First-principles data

Calculations on an isolated slab with 6 metal-atom layers built from bulk P21/c ZrO₂ in the (001) orientation (NH₃ uptake: 2 per 27 Å² per face) with r2SCAN+rVV10 (remark: not checked against measurements) yield a mean bond length of O bound to 3 cations (at the surface) of 2.12 Å, a mean Bader charge of O bound to 3 cations (at the surface) of -1.32 e, a mean bond length of OH bound to 2 cations (at the surface) of 2.16 Å and a mean Bader charge of OH bound to 2 cations (at the surface) of -0.72 e.
Calculations on a free-standing (011) film of 8 cation layers cut from polar orthorhombic (Pca21) Hf0.5Zr0.5O2 (polar axis c, Hf and Zr in alternate planes, in-plane lattice relaxed, with areas as cut, bare, faces named by its polarization as cut) with r2SCAN+rVV10 (remark: not checked against measurements; the film left that phase as it relaxed, and what it became depends on the search) yield a mean bond length of O bound to 3 cations (at the polarization's negative face) of 2.13 Å and a mean Bader charge of O bound to 3 cations (at the polarization's negative face) of -1.31 e.
With r2SCAN+rVV10, we obtain for a free-standing (11-20) film of 6 cation layers cut from α (corundum, R-3c) Al2O3 (indexed on a 4.8 × 4.8 × 13.0 Å cell, with 4 H2O taken up on each face per 36 Å² cell) (remark: not checked against measurements; some molecules are loosely bound and turn easily; sensitive to the arrangement of H) a mean bond length of O bound to 3 cations (at the face with the higher vacuum level) of 1.87 Å, a mean Bader charge of O bound to 3 cations (at the face with the higher vacuum level) of -1.64 e, a mean bond length of O bound to 4 cations (at the face with the higher vacuum level) of 1.91 Å, a mean Bader charge of O bound to 4 cations (at the face with the higher vacuum level) of -1.68 e, a mean bond length of OH bound to 1 cation (at the face with the higher vacuum level) of 1.86 Å and a mean Bader charge of OH bound to 1 cation (at the face with the higher vacuum level) of -0.78 e.
Calculations on a free-standing cubic (P4̄3m) HfO₂(111) slab with 8 cation layers (no adsorbates, symmetry imposed) with r2SCAN+rVV10 (remark: not checked against measurements; keeps its phase only while its symmetry is held) yield a mean bond length of O bound to 3 cations (at the face with the higher vacuum level) of 2.21 Å, a mean Bader charge of O bound to 3 cations (at the face with the higher vacuum level) of -1.35 e, a mean bond length of O bound to 4 cations (at the face with the higher vacuum level) of 2.19 Å and a mean Bader charge of O bound to 4 cations (at the face with the higher vacuum level) of -1.34 e.
Calculations on a free-standing α-Ga₂O₃(0001) slab (corundum, R3̄c) with 4 cation layers (Miller indices referred to a 5.0 × 5.0 × 13.4 Å cell, clean surface) with r2SCAN+rVV10 (remark: not checked against measurements) yield a mean bond length of O bound to 3 cations (at the surface) of 1.89 Å and a mean Bader charge of O bound to 3 cations (at the surface) of -1.26 e.
With r2SCAN+rVV10, we obtain for a freestanding (112̄0)-oriented film of wurtzite ZnO (P63mc, 3 cation layers thick) (adsorbate-free) (remark: not checked against measurements) a mean bond length of O bound to 3 cations (at the surface) of 1.90 Å and a mean Bader charge of O bound to 3 cations (at the surface) of -1.22 e.
Calculations on a freestanding (110)-oriented rutile TiO₂ (P42/mnm) film 4 cation layers thick (2×1 surface unit cell, area 38 Å², HCl adsorbed on both sides, 2 on each) with r2SCAN+rVV10 (remark: not checked against measurements) yield a mean bond length of O bound to 3 cations (at the surface) of 1.96 Å, a mean Bader charge of O bound to 3 cations (at the surface) of -1.18 e, a mean bond length of H2O bound to 1 cation (at the surface) of 2.08 Å and a mean Bader charge of H2O bound to 1 cation (at the surface) of 0.03 e.